First-principles data

Task: estimate the DFT (r2SCAN) result for FeNiBe<sub>2</sub>Si (I4mm).
Answer: shear modulus 126 GPa and Young's modulus 313 GPa

Task: estimate the DFT (r2SCAN) result for YRhIn (P-62m).
Answer: shear modulus 32 GPa and Young's modulus 87 GPa

Task: estimate the DFT (r2SCAN) result for Cs<sub>2</sub>KSrF<sub>6</sub> (Fm-3m).
Answer: shear modulus 13 GPa and Young's modulus 33 GPa

Task: estimate the DFT-PBE result for hP16-tungsten triboride.
Answer: shear modulus 239 GPa and Young's modulus 561 GPa

Task: estimate the DFT (r2SCAN) result for Pt<sub>2</sub>BeAl (P2<sub>1</sub>).
Answer: shear modulus 62 GPa and Young's modulus 169 GPa

Task: estimate the DFT (r2SCAN) result for LiNbF6 (P42/m).
Answer: shear modulus 4 GPa and Young's modulus 11 GPa

Q: What does DFT (r2SCAN) give for Zr<sub>2</sub>Pt<sub>2</sub>BeSi (Pmn2<sub>1</sub>) (NM calculation)?
A: The shear modulus is 98 GPa and the Young's modulus is 249 GPa.

Task: estimate the DFT (r2SCAN) result for SrRuRhSi<sub>2</sub> (I-4m2).
Answer: shear modulus 71 GPa and Young's modulus 169 GPa

Q: What does DFT (r2SCAN) give for CaIr<sub>4</sub>Ga<sub>4</sub> (P4/mmm)?
A: The shear modulus is 67 GPa and the Young's modulus is 178 GPa.

Q: What does DFT (r2SCAN) give for RhSbSe (P2<sub>1</sub>3)?
A: The shear modulus is 75 GPa and the Young's modulus is 187 GPa.

Q: What does DFT (r2SCAN) give for Cd<sub>3</sub>(AsO<sub>4</sub>)<sub>2</sub> (cadmium arsenate) (P-1)?
A: The shear modulus is 19 GPa and the Young's modulus is 50 GPa.

Task: estimate the DFT (r2SCAN) result for Li<sub>2</sub>CeAs<sub>2</sub> (P-3m1).
Answer: shear modulus 32.8 GPa and Young's modulus 81 GPa

Task: estimate the DFT (r2SCAN) result for CaZnPb (P3m1).
Answer: shear modulus 24 GPa and Young's modulus 60 GPa

Task: estimate the r²SCAN+rVV10 result for Mo<sub>5</sub>O<sub>14</sub>Cl<sub>2</sub> (Pc).
Answer: shear modulus 26 GPa and Young's modulus 58 GPa

Q: What does DFT (r2SCAN) give for GeWO<sub>4</sub> (I4<sub>1</sub>/a)?
A: The shear modulus is 102 GPa and the Young's modulus is 272 GPa.

Q: What does r²SCAN+U give for CoFe<sub>4</sub>Al<sub>3</sub>O<sub>12</sub> (R3)?
A: The shear modulus is 118.2 GPa and the Young's modulus is 302 GPa.

Task: estimate the DFT (r2SCAN) result for LaTi(BO<sub>3</sub>)<sub>2</sub> (P-1).
Answer: shear modulus 42 GPa and Young's modulus 115 GPa

Task: estimate the r²SCAN+rVV10 result for CuMgScS<sub>3</sub> (R3m).
Answer: shear modulus 38 GPa and Young's modulus 98 GPa

Q: What does r²SCAN+rVV10 give for MnGaSb<sub>2</sub>O<sub>6</sub> (P-1)?
A: The shear modulus is 27 GPa and the Young's modulus is 66 GPa.

Task: estimate the DFT (r2SCAN) result for Eu3SiO5 (P63mc).
Answer: shear modulus 43 GPa and Young's modulus 112 GPa

Q: What does DFT (r2SCAN) give for ScW<sub>2</sub>Re<sub>2</sub>B<sub>5</sub> (Cmcm)?
A: The shear modulus is 193 GPa and the Young's modulus is 480 GPa.

Q: What does DFT (r2SCAN) give for GdTi<sub>2</sub>Ni<sub>3</sub>Sn<sub>3</sub> (P3m1)?
A: The shear modulus is 56 GPa and the Young's modulus is 143 GPa.

Task: estimate the r²SCAN+rVV10 result for K<sub>3</sub>Au<sub>3</sub>As<sub>2</sub> (R-3m).
Answer: shear modulus 12 GPa and Young's modulus 31 GPa

Q: What does r²SCAN+rVV10 give for B<sub>2</sub>O<sub>3</sub> (boric oxide) (P6<sub>3</sub>/m)?
A: The shear modulus is 26 GPa and the Young's modulus is 64 GPa.
In experiments on B2O3 (amorphous), the Young's modulus is 17 GPa. In experiments on B2O3 (amorphous, glass), the shear modulus is 6.55 GPa (298 K).